[DFT (PBEsol)] SnC [Imm2]: volume = 16.2 Å³/atom
[r2SCAN+SOC] Pd3Si2 [R-3m]: volume = 14.3 Å³/atom
[LAK] CaLa2Ru [P4/mmm, No. 123]: energy of formation = -0.16 eV/atom
[MACE-MPA-0 (machine-learned potential)] Ta2Nb3CN4 [P3m1, No. 156]: shear modulus (Hill average) = 136.0 GPa, Young's modulus (Hill average) = 362.0 GPa, elastic constant C11 = 587.6 GPa, elastic constant C12 = 264.5 GPa, elastic constant C13 = 215.9 GPa, elastic constant C33 = 643.9 GPa
[DFT (PBEsol)] MoAs [P6_3/mmc, No. 194]: density of states within about 0.2 eV of the Fermi level = 0.482 states/eV per atom
[r2SCAN+D3(BJ)-ATM] Y2H2O2SeS [Pm, No. 6]: mean electronic relative permittivity = 4.111, long-wavelength refractive index (mean over directions) = 2.028
[r2SCAN meta-GGA] YSeF [P6_3/mmc, No. 194]: calculated band gap = 2.24 eV
[rVV10] MgPb4Te2S2Se [C2/m, No. 12] (remark: doubtful: it includes the strain energy of another functional's geometry): energy of formation = -0.62 eV/atom